With PET-OMat-S+D3(BJ) (machine-learned potential), we obtain for ordered GaTe0.5Se0.5 [Cm, No. 8] a Hill-averaged shear modulus GH of 15.93 GPa, a polycrystalline Young's modulus (Hill) of 39.52 GPa and a VRH Poisson's ratio of 0.241.
Calculations on NaLiCoAlO4 [Cm, No. 8] with PET-OMat-S+D3(BJ) (machine-learned potential) yield a Hill-averaged shear modulus GH of 97.15 GPa, a polycrystalline Young's modulus (Hill) of 237.5 GPa, an ω_max(Γ) of the simulation cell of 644.6 cm⁻¹, an alloy formation enthalpy from the C2/m parent compounds Na2CoAlO4 and Li2CoAlO4 of 26.36 meV/atom, a VRH Poisson's ratio of 0.222 and a longitudinal sound speed in the polycrystalline material of 7.979 km/s.
With DFT (PBE), we obtain for ordered BeAl0.5Ga1.5O4 [Pm, No. 6] a Hill-averaged shear modulus GH of 53.49 GPa, a polycrystalline Young's modulus (Hill) of 143.0 GPa, an ω_max(Γ) of the simulation cell of 834.5 cm⁻¹, an alloy formation enthalpy from the P21/m parent compounds BeGa2O4 and BeAl2O4 of 5.734 meV/atom, a VRH Poisson's ratio of 0.337 and a longitudinal sound speed in the polycrystalline material of 7.384 km/s.
Calculations on Li2Au5 [C2/m] with PET-OMAD-S (machine-learned potential) yield a Hill-averaged shear modulus GH of 28.91 GPa and a polycrystalline Young's modulus (Hill) of 78.76 GPa.
With PET-OMAD-S (machine-learned potential), we obtain for B12P6As3Bi2Sb [Pm, No. 6] a Hill-averaged shear modulus GH of 95.76 GPa, a polycrystalline Young's modulus (Hill) of 232.6 GPa, an ω_max(Γ) of the simulation cell of 725.6 cm⁻¹, an alloy formation enthalpy from the Pmm2 parent compounds B4P2AsSb and B4P2AsBi of 0.367 meV/atom, a VRH Poisson's ratio of 0.214 and a longitudinal sound speed in the polycrystalline material of 6.947 km/s.
Calculations on MgZnHF3 [Cmcm, No. 63] with PET-MAD-S 1.6 (machine-learned potential) yield a Hill-averaged shear modulus GH of 43.63 GPa, a polycrystalline Young's modulus (Hill) of 112.5 GPa, a VRH Poisson's ratio of 0.289, a longitudinal sound speed in the polycrystalline material of 6.216 km/s, a transverse elastic wave velocity in the polycrystal of 3.383 km/s and a Debye temperature derived from elastic moduli of 509.6 K.
Calculations on ordered InP0.5Sb0.5 [R3m, No. 160] with SevenNet-0 (machine-learned potential) yield a Hill-averaged shear modulus GH of 11.82 GPa, a polycrystalline Young's modulus (Hill) of 32.14 GPa, a C11 of 54.38 GPa, a C12 of 29.15 GPa, a C13 of 29.00 GPa and a C33 of 62.62 GPa.
Calculations on ordered Cd0.8Zn0.2Se0.6S0.4 [Cm, No. 8] with Stillinger-Weber (force field) yield a Hill-averaged shear modulus GH of 34.93 GPa, a polycrystalline Young's modulus (Hill) of 87.96 GPa, an ω_max(Γ) of the simulation cell of 416.8 cm⁻¹, an alloy formation enthalpy from the Cm parent compounds Cd4ZnS5 and Cd4ZnSe5 of 5.567 meV/atom, a VRH Poisson's ratio of 0.259 and a longitudinal sound speed in the polycrystalline material of 4.491 km/s.
Calculations on ordered Ba0.5Ca0.5ZrO3 [Fm-3m, No. 225] with DFT (PBE) yield a Hill-averaged shear modulus GH of 88.65 GPa, a polycrystalline Young's modulus (Hill) of 222.9 GPa, an ω_max(Γ) of the simulation cell of 812.0 cm⁻¹, a VRH Poisson's ratio of 0.257, a longitudinal sound speed in the polycrystalline material of 7.248 km/s and a transverse elastic wave velocity in the polycrystal of 4.144 km/s.
Calculations on In5Al2P6As [Imm2, No. 44] with DFT (PBE) yield a Hill-averaged shear modulus GH of 33.99 GPa and a polycrystalline Young's modulus (Hill) of 86.58 GPa.
With SevenNet-l3i5 (machine-learned potential), we obtain for MgZn5O6 [Cm] a Hill-averaged shear modulus GH of 40.29 GPa, a polycrystalline Young's modulus (Hill) of 109.3 GPa and a VRH Poisson's ratio of 0.357.
Calculations on ordered Ta0.5Nb0.5C [P-6m2, No. 187] with SevenNet-0 (machine-learned potential) yield a Hill-averaged shear modulus GH of 109.0 GPa, a polycrystalline Young's modulus (Hill) of 287.2 GPa, a C11 of 392.9 GPa, a C12 of 145.8 GPa, a C13 of 185.8 GPa and a C33 of 610.5 GPa.
With PET-OMat-S (machine-learned potential), we obtain for Ta2WMo2 [Cm, No. 8] a Hill-averaged shear modulus GH of 79.70 GPa and a polycrystalline Young's modulus (Hill) of 214.7 GPa.
With vdW-DF, we obtain for CdO [F-43m] (remark: doubtful) a Hill-averaged shear modulus GH of 17.12 GPa, a polycrystalline Young's modulus (Hill) of 48.18 GPa, a C11 of 96.75 GPa, a C12 of 81.56 GPa, a C44 of 29.22 GPa and a VRH Poisson's ratio of 0.407.
With SevenNet-l3i5 (machine-learned potential), we obtain for ReCoP [Pnma] a Hill-averaged shear modulus GH of 67.24 GPa and a polycrystalline Young's modulus (Hill) of 187.1 GPa.
Calculations on Hf2Ti7 [Amm2, No. 38] with PET-OMat-S (machine-learned potential) yield a Hill-averaged shear modulus GH of 54.16 GPa, a polycrystalline Young's modulus (Hill) of 137.7 GPa, a VRH Poisson's ratio of 0.271, a longitudinal sound speed in the polycrystalline material of 4.974 km/s, a transverse elastic wave velocity in the polycrystal of 2.788 km/s and a Debye temperature derived from elastic moduli of 350.4 K.
Calculations on PbCdF4 [R-3m, No. 166] with PET-MAD-S 1.6 (machine-learned potential) yield a Hill-averaged shear modulus GH of 23.07 GPa, a polycrystalline Young's modulus (Hill) of 63.66 GPa, a C11 of 108.2 GPa, a C12 of 75.67 GPa, a C13 of 74.38 GPa and a C33 of 130.2 GPa.
Calculations on CuAu-ordered GaAlAs2 [P-4m2] with SevenNet-l3i5 (machine-learned potential) yield a Hill-averaged shear modulus GH of 29.52 GPa, a polycrystalline Young's modulus (Hill) of 76.53 GPa, a VRH Poisson's ratio of 0.296, a longitudinal sound speed in the polycrystalline material of 4.870 km/s, a transverse elastic wave velocity in the polycrystal of 2.620 km/s and a Debye temperature derived from elastic moduli of 302.7 K.
Calculations on ordered PbTe0.75S0.25 [Pm-3m, No. 221] with DFT (PBE) yield a Hill-averaged shear modulus GH of 24.79 GPa, a polycrystalline Young's modulus (Hill) of 61.84 GPa, a VRH Poisson's ratio of 0.247, a longitudinal sound speed in the polycrystalline material of 3.101 km/s, a transverse elastic wave velocity in the polycrystal of 1.797 km/s and a Debye temperature derived from elastic moduli of 184.0 K.
Calculations on Zr3Ge3N8 [R-3m, No. 166] with DFT (PBEsol) yield a Hill-averaged shear modulus GH of 75.95 GPa, a polycrystalline Young's modulus (Hill) of 202.9 GPa, a C11 of 318.5 GPa and a C12 of 152.0 GPa.
With PET-OMat-S (machine-learned potential), we obtain for Hg4ZnSeTe4 [R3m] a Hill-averaged shear modulus GH of 15.33 GPa, a polycrystalline Young's modulus (Hill) of 40.28 GPa, a C11 of 60.05 GPa, a C12 of 25.39 GPa, a C13 of 21.77 GPa and a C33 of 66.08 GPa.
With MACE-MPA-0 (machine-learned potential), we obtain for GdCoNi4 [Cmmm, No. 65] a Hill-averaged shear modulus GH of 67.86 GPa, a polycrystalline Young's modulus (Hill) of 176.8 GPa, an ω_max(Γ) of the simulation cell of 285.6 cm⁻¹, an alloy formation enthalpy from the P6/mmm parent compounds GdNi5 and GdCo5 of 16.44 meV/atom, a VRH Poisson's ratio of 0.303 and a longitudinal sound speed in the polycrystalline material of 5.154 km/s.
With MACE-MPA-0 (machine-learned potential), we obtain for Al2TaNbO8 [Cm] a Hill-averaged shear modulus GH of 73.48 GPa, a polycrystalline Young's modulus (Hill) of 192.3 GPa, an ω_max(Γ) of the simulation cell of 888.4 cm⁻¹, an alloy formation enthalpy from the C2/m parent compounds AlTaO4 and AlNbO4 of 0.917 meV/atom, a VRH Poisson's ratio of 0.308 and a longitudinal sound speed in the polycrystalline material of 7.173 km/s.
With DFT (PBEsol), we obtain for Ti2CoAuGe2 [Pmn21, No. 31] (remark: doubtful) a Hill-averaged shear modulus GH of 72.95 GPa, a polycrystalline Young's modulus (Hill) of 191.2 GPa, a VRH Poisson's ratio of 0.310, a longitudinal sound speed in the polycrystalline material of 5.334 km/s, a transverse elastic wave velocity in the polycrystal of 2.797 km/s and a Debye temperature derived from elastic moduli of 379.8 K.